Computed values

bond scission of adsorbed BBr$_{3}$ that gives BBr$_{2}$* and Br* on tungsten (110); RPBE//rev-vdW-DF2 (remark: not checked against measurements); reaction energy with each species adsorbed separately: -2.43 eV
amorphous phase of InGaZnO$_{4}$ (270 K/ps quench), O atom (neighbours Ga at 1.86 Å (which has 4 O), Zn at 2.05 Å (5 O), Ga at 2.06 Å (3 O), In at 2.36 Å (5 O); 2.63 Å from the defect) at an O vacancy (charge 0; the missing O was bonded to 2 In, 1 Ga and 1 Zn; nearest metals Ga at 1.5 Å, Zn at 2.2 Å, In at 2.3 Å, In at 2.8 Å and Ga at 3.3 Å); r2SCAN (remark: not checked against measurements; a learned potential made the glass; with the core hole its sign may differ); initial-state O 1s core-level shift (CLS) from the mean O binding energy in the defect-free film: 0.30 eV; initial-state chemical shift of the O 1s XPS binding energy from the same atom's defect-free value: 0.86 eV
LuOs2 in P63/mmc; PBEsol; a-axis length: 5.2248 Å; c lattice constant: 8.6367 Å [experiment: a = 5.254, c = 8.661 Å (C14)]
MoOCl4 adsorbed on amorphous SiO2 with 4.1 OH per nm², coverage 0.69 per nm², intact; ωB97M-V//r²SCAN+rVV10 (remark: the same calculation in r2SCAN+rVV10 missed its lab check; one small patch, and a learned potential made the glass; the surface is metastable, as it has a lower form); adsorption energy, negative when adsorption is favourable: -0.99 eV
H$_{2}$(ads) on Mo(110); optB88-vdW//rev-vdW-DF2 (remark: the same calculation in rev-vdW-DF2 missed its lab check); surface binding energy of the adsorbate, E$_{b}$ (negative if bound): -0.35 eV
gaseous Cu(PH3)⁺, singlet, cation of: (phosphine)copper; ωB97X-D3(BJ); E$_{ZPE}$: 0.751 eV; lowest vibrational frequency in the harmonic approximation: 320 1/cm; highest harmonic frequency: 2556 1/cm
CH3O adsorbed on Ru(10-15); RPBE//rev-vdW-DF2 (remark: the same calculation in rev-vdW-DF2 missed its lab check); formation energy (gas-phase references: CH$_{4}$, H$_{2}$O, H$_{2}$): 0.65 eV
N at O's lattice site in an m-ZrO$_{2}$(010) stack between TiN(001) electrodes, excess O 5.5 nm⁻², interface #1, 7.3 Å from the electrode's outermost atomic layer, in the monoclinic phase of ZrO$_{2}$, CN = 3 (Zr), 9.2×10¹³/cm²; r2SCAN (remark: one site in one model); defect charge state with E$_{F}$ aligned to the electrode Fermi level: -1 e; ΔN$_{Bader}$ of the electrode due to the defect (positive for electrons gained): -0.35; Q$_{Bader}$(N): -1.61 e; length of the shortest bond formed by the N atom, with Zr: 1.99 Å
Na adatom on freestanding N-doped divacancy graphene with 4 N atoms substituted at the vacancy edge; HSE06+rVV10 on r²SCAN+rVV10 geometries (remark: not checked against measurements; leaving the opening costs more); ΔE‡ for passage through the sheet, relative to the landing site: 0.99 eV
otherwise hydrogen-terminated Si(110) surface, band of the Si-H stretch of SiH bonded to three Si (2 modes per cell) at the reacting site before the step Cl* + H* → HCl(g) (at two bonded surface atoms (Ge-Cl and Ge-H)), cell covering 1.3 square nanometres; rev-vdW-DF2 (remark: not checked against measurements); infrared intensity I$_{⊥}$ (per cell, field perpendicular to the surface plane): 11 km/mol
one Li atom on free-standing monolayer 1H-WS2 with two S vacancies, one in each face and as close as they can be, where it lands, in a periodic sheet of 79 atoms; r²SCAN+rVV10; top filled electronic level, measured from the vacuum level on the side where the atom sits: -4.64 eV; lowest unoccupied molecular orbital (LUMO) energy with respect to the vacuum on the atom's side of the sheet: -4.16 eV
pristine m-WO$_{3}$(001), ordered monolayer of the thiol C6H5F9S (R-SH → RS* + H*, R = 1H,1H,2H,2H-perfluorohexyl, H* on a surface anion); rev-vdW-DF2 (remark: this kind of calculation missed its lab check; at one density or more, protons moved, so the layer isn't quite the equation's product); packing density with the lower energy per molecule (1.84 vs. 3.69): 3.69 molecules/nm²